{"formula": "ZnCd3S2Se2", "sg": "Cm", "xc": "rev-vdW-DF2", "cell volume per atom [Å³ per atom]": 26.3}
{"formula": "Ti2MoSi6", "sg": "C222", "xc": "r²SCAN", "cell volume per atom [Å³ per atom]": 13.7}
{"formula": "In2Y2Se5S", "sg": "Cm, no. 8", "case": "-4.5% [001] uniaxial strain", "xc": "r2SCAN+D3(BJ)", "cell volume per atom [Å³ per atom]": 27.7}
{"formula": "Al2CuAuO4", "sg": "P-6m2, no. 187", "xc": "PET-MAD-S 1.6 (machine-learned potential)", "cell volume per atom [Å³ per atom]": 10.6}